First-principles data

With RPBE + transition-state theory with r2SCAN vibrations, we obtain for a surface Si vacancy on Si-terminated LaSi2(101) (ThSi2 structure) (ideal, unreconstructed surface) (remark: the same calculation in r2SCAN missed its lab check on pure metals' adatoms; its lowest form is 2 × Si vacancy plus Si adatom; a lower form of the defect may exist; may not be converged with the cell's size; another, rearranged cut of this plane is lower; this ideal face wouldn't be stable in equilibrium) a log10 of the single-defect diffusivity in the [010] direction in cm² s⁻¹ at 300 °C of -12.5.
Calculations on a surface O atom (bonded to 2 Hf; accepting an H bond from N; 0.7 Å below the adsorbate-free surface's top heavy atom) beside reacted Ta(NtBu)(NEt2)3 (turned into C16H40N4Ta (with H from the slab, on O)) on hydroxylated monoclinic HfO2(-111) surface (2.3 terminal OH/nm², 2.3 bridging OH/nm²) (0.57 nm⁻² coverage) with r2SCAN ΔSCF on r2SCAN+rVV10 geometries (remark: its lab check passed, but had no case like this; other products may be lower) yield an O 1s binding energy (referenced to the vacuum level of the adsorbate-free surface, calibrated to one measured line) of 534.07 eV, an oxygen 1s core-electron binding energy shift (ΔCEBE) from the same level in the substrate of -1.13 eV, an O 1s core-level shift excluding final-state screening, relative to the same line of the substrate of -1.10 eV and a final-state (screening) contribution to the O 1s binding energy shift from the substrate line of -0.03 eV.
With r2SCAN molecular dynamics, we obtain for one impact of a neutral 25 eV O atom on reconstructed β-Si3N4(0001) surface, free of adsorbates (impinging along the normal, 0.1 Å from the highest Si atom, its line 0.10 Å from an Si 0.6 Å down from the top and 1.66 Å from an N at the top, 0 K slab, depth counted downward from the host's highest atom, negative above it) (remark: one trajectory, not a mean) a projectile d_NN (t = 28.7 fs) of 2.12 angstrom, a projectile d_NN (t = 39.3 fs) of 2.59 angstrom and a projectile d_NN (t = 49.4 fs) of 3.21 angstrom.
With DFT (r2SCAN), we obtain for an O atom (bonded to 1 In and 3 Ga; 3.72 Å from the defect) at interstitial H (charge -1; as a hydroxyl; nearest metals Ga at 2.5 Å, Ga at 2.5 Å, Ga at 2.7 Å, Ga at 2.9 Å and Zn at 2.9 Å) in In-Ga-Zn oxide (amorphous, 1:4:1 metal atomic ratio) (remark: not checked against measurements; a learned potential made the glass; metals trap two of the electrons, and in HSE06 such forms are almost never as stable as charge +1; includes a lasting rearrangement of the glass; without the cell's charged background, about 0.2 eV higher per unit of positive charge; with the core hole its sign may differ) an initial-state ΔBE(O 1s) vs. the O mean in the defect-free film of -0.13 eV and an O 1s binding energy shift in the initial-state approximation, relative to the same atom without the defect of 0.10 eV.
Calculations on InP (F-43m) with Cl replacing 3.12% of the P atoms (6.1×10²⁰ cm⁻³) (periodic array of neutral dopants, at the undoped r2SCAN+rVV10 lattice, site symmetry m) with DFT (r2SCAN) (remark: not checked against measurements; the host is distorted throughout the cell) yield a solute lattice expansion coefficient (linear strain per solute number density) of 1.10 Å^3 and a calculated strain-induced band-gap shift (dopant lattice strain only) of -0.012 eV.
With ωB97M-V/C-PCM//B3LYP-D4, we obtain for the aqueous cleavage of the Sn-O bond of Sn(CH3)2(OH)-OSn(OH)2CH3 (a cluster model of a tin-oxo resist) by H3PO4 (3 further explicit waters, etchant at 1 mol/L, a path on which the metal first binds the new group) (remark: this method missed its lab check; the change with temperature is unreliable; rough, as its top isn't a saddle; the metal has fewer neighbors than in many solids, so may react far more easily than its film; the metal may hold too few waters; ωB97M-V's barriers on metals are below measured ones; forms with a further bridge, which can be much lower, were left out) a log10 k (Eyring, per bond, k in s⁻¹, 80 °C, 1 M etchant) of 7.3 and a log10 k (Eyring, per bond, k in s⁻¹, 160 °C, 1 M etchant) of 8.2.
Calculations on an O vacancy holding two H (charge 0) in a-InGaO (In:Ga = 1:5) with DFT (r2SCAN) (remark: not checked against measurements; a learned potential made the glass; with the core hole its sign may differ; some sites include a lasting rearrangement of the glass) yield an O 1s core-level shift ΔE_B in the initial-state approximation, averaged over all O within 4 Å of the defect and referenced to those atoms without the defect (mean value for 8 sites) of -0.04 eV, an initial-state O 1s ⟨E_B(with defect) − E_B(without defect)⟩ over the same O atoms within 4 Å of the defect (minimum of 8 sites) of -0.12 eV, an O 1s core-level shift ΔE_B in the initial-state approximation, averaged over all O within 4 Å of the defect and referenced to those atoms without the defect (highest value among 8 sites) of 0.05 eV and a 1σ dispersion of the initial-state O 1s binding energy shift among 8 sites, averaged per site over O within 4 Å of the defect, relative to the same atoms without the defect of 0.07 eV.
Calculations on Y at the Σ13 symmetric tilt grain boundary of bcc Mo with boundary plane (510) and tilt axis [001] (one solute per 0.76 nm² of boundary area) with RPBE (remark: the same calculation in r2SCAN missed its lab check) yield an E_seg at the most favorable segregation site, relative to a substitutional site in bulk Mo (negative if bound) of -2.13 eV.